{"formula": "tetragonal Be₂SnPbBi₄", "sg": "I-4", "xc": "r2SCAN meta-GGA", "energy of formation [eV/atom]": 0.18}